{"compound": "O6Pb2SnTi", "space_group": "Amm2", "method": "DFT-PBE", "calculated bandgap energy [eV]": 2.24}
{"compound": "NbW", "space_group": "R-3m", "method": "DFT-PBEsol", "remark": "doubtful: it includes the strain energy of another functional's geometry", "configurational energy (Cmmm ordering taken as zero) [meV/atom]": 1.800}
{"compound": "Zr2NbN3", "space_group": "C2/m", "method": "MACE-MPA-0 (machine-learned potential)", "formation enthalpy [eV atom⁻¹]": -1.48}
{"compound": "S2Se2SnZr", "system": "two-dimensional crystal", "method": "DFT-PBE", "unit cell dimension a [angstrom]": 3.749, "unit-cell parameter b [angstrom]": 6.653, "⟨d_NN⟩ [angstrom]": 2.632, "thickness between the outermost atoms [angstrom]": 3.232, "minimum first-shell distance around Zr [angstrom]": 2.572, "maximum first-shell Zr–neighbour separation r_max [angstrom]": 2.776}